Calculated properties

When yttrium chloride (YCl3) (C2/m, no. 12) is calculated with GLLB-SC, the theoretical VBM–CBM gap is 7.85 eV.
When the (100) surface of AgAl5 (C2/m) (21.0 Å film) is calculated with optB86b-vdW, the vacuum work function is 4.16 eV.
When vanadium on the Ti site in zirconium titanium nitride (ZrTi2N3) (I4/mmm, no. 139) (1 out of 10) is calculated with DFT-r2SCAN, the density of states within about 0.4 eV of the Fermi energy is 0.383 states/eV per atom, the DOS spin polarization near EF is -0.71 %, the total magnetic moment per cell is 1.577 μ_B and the maximum local spin moment is 1.554 μ_B.
We ran DFT-PBE on neutral Li_Nb in 2H-NbLiS2 (cell size N_atoms = 32) and found that its average nearest-neighbor outward relaxation at the defect site is 0.016 Å and its maximum atomic displacement in the host lattice is 0.078 Å.
We ran DFT-r2SCAN on the (110) surface of B20 PtAl (P213) (10.3 Å film) (remark: doubtful: it includes the strain energy of another functional's geometry) and found that its E_surf is 1.87 J/m².
When neutral F_i in wurtzite MgO (P6_3mc, no. 186) (cell size N_atoms = 36) is calculated with DFT-PBEsol, the theoretical largest Eg near the Fermi energy is 3.437 eV and the theoretical gap between the highest occupied and lowest unoccupied levels is 0.000 eV. Experimentally, undoped MgO (Fm-3m) has a band gap of 7.83 eV.
When In3PbAl8 intermetallic (P-3m1, no. 164) is calculated with MACE-MPA-0 (machine-learned potential) (remark: doubtful: it relaxed to a cell whose proportions differ from the given one's by over 8%), the E_f is 0.18 eV per atom.
We ran PBE+D3(BJ) on NaSbSeTe (R3m, no. 160) and found that its electron effective mass m* is 0.15 mₑ.
When the (001) surface plane of MgAg2 intermetallic (Cmcm, no. 63) (film thickness 11.9 Å) is calculated with PW91, the density of states within about 0.2 eV of the Fermi energy is 0.342 states/eV per atom.
We ran DFT-PBEsol on the (010) surface of V2TaMoC4 (C2/m) (6.0 Å film) and found that its density of states within about 0.2 eV of the Fermi energy is 0.683 states/eV per atom.
When MoWS3Te (P3m1, no. 156) is calculated with DFT-HSE06, the theoretical largest Eg near the Fermi energy is 0.584 eV and the theoretical gap between the highest occupied and lowest unoccupied levels is 0.584 eV.
When a 2D sheet of Mo2Te3S (Cm, no. 8) (layer count 2) is calculated with rVV10 (remark: doubtful), the CBM depth below vacuum is 3.87 eV.
We ran DFT-HSE06 on a slab cut parallel to the (010) plane of magnesium zinc oxide (MgZn2O3) (~15 Å thick ({110} of the parent cubic lattice)) and found that its CBM depth below vacuum is 3.92 eV.
When the (101) surface plane of iron boride (Fe2B) (I4/mcm, no. 140) (film thickness 4.8 Å) is calculated with DFT-PBEsol, the magnetic moment per atom is 1.36 μ_B/atom.
We ran DFT-PBEsol on the (11-20) surface plane of rhombohedral AgSbTe2 (film thickness 8.6 Å) and found that its vacuum work function is 4.39 eV.
We ran PBE+D3(BJ) on the (010) surface of CdP2 (Pna21) (5.5 Å film) and found that its CBM depth below vacuum is 3.53 eV.
When CdPbTe2O6 (Pm, no. 6) is calculated with DFT-PBEsol, the E_f is -1.10 eV per atom.
When the (010) surface plane of magnesium vanadium oxide (MgV2O6) (C2/m, no. 12) (film thickness 5.2 Å) is calculated with DFT-r2SCAN, the E_surf is 0.47 J/m².
When Mo_Nb in niobium arsenide (NbAs) (I4_1md, no. 109) (5.56% Mo doping) is calculated with DFT-PBEsol, the a is 3.434 Å, the c-axis lattice parameter is 11.57 Å, the average distance from the impurity site to the 6 nearest atoms is 2.580 Å and the relative change in volume per atom is -0.434 %.
We ran DFT-PBE on As_Ge (next to 1 Co, 6 Ge and 3 Ru) in ruthenium cobalt nickel germanide (RuCoNiGe6) (P3m1, no. 156) (1 out of 24) and found that its density of states within about 0.4 eV of the Fermi energy is 0.479 states/eV per atom.
We ran DFT-HSE06 on N substituting for O (next to 1 Co and 3 Cr) in CoMgCr4O8 (F-43m) (12.5% N) (remark: not the ground state) and found that its theoretical largest Eg near the Fermi energy is 1.904 eV, its theoretical gap between the highest occupied and lowest unoccupied levels is 1.319 eV, its total magnetic moment per cell is 14 μ_B and its maximum local spin moment is 2.903 μ_B.
We ran MACE-MPA-0 (machine-learned potential) on the (001) surface plane of orthorhombic PtSi (Pnma, no. 62) (film thickness 12.0 Å) and found that its E_surf is 1.39 J/m².
When magnesium zinc oxide (Mg5ZnO6) (C2/m, no. 12) is calculated with DFT-PBE, the mean atomic volume is 9.7 Å³/atom.
We ran DFT-PBEsol on Cl substituting for S in Zr2CS MAX phase (P63/mmc) (1 in 8) and found that its density of states within about 0.4 eV of the Fermi energy is 0.247 states/eV per atom.
We ran DFT (LDA) on the (100) surface plane of magnesium cadmium zinc oxide (MgCdZnO3) (Imm2, no. 44) (film thickness 5.0 Å) and found that its CBM depth below vacuum is 4.66 eV.
When a 2D sheet of TiSeTe is calculated with DFT-PBE (remark: doubtful), the vacuum work function is 4.88 eV.
We ran DFT (LDA) on Ge3C2 (Cm, no. 8) and found that its average distance between C and its 4 nearest neighbours is 1.909 Å.
When the (010) surface plane of WMo4 intermetallic (Fmmm, no. 69) (film thickness 6.7 Å) is calculated with DFT-PBEsol, the average nearest-neighbor distance is 2.653 Å, the z_max − z_min of the slab's atomic positions is 4.297 Å and the shortest interatomic contact is 2.647 Å.
We ran DFT-PBEsol on the (010) surface plane of HgPb3SeTe3 (Amm2, no. 38) (film thickness 18.2 Å) and found that its ionisation energy is 4.61 eV.
We ran DFT-PBEsol on calcium titanium manganese oxide (Ca2Ti2MnO8) (C2/m, no. 12) and found that its E_f is -2.91 eV per atom.
When La3NbO7 (Cmcm) is calculated with rSCAN (remark: doubtful: it includes the strain energy of another functional's geometry), the E_f is -3.65 eV per atom.
We ran HSE06@PBE on a 2D sheet of Sb2Te3 (Pnma, no. 62) (layer count 2) and found that its CBM depth below vacuum is 3.91 eV.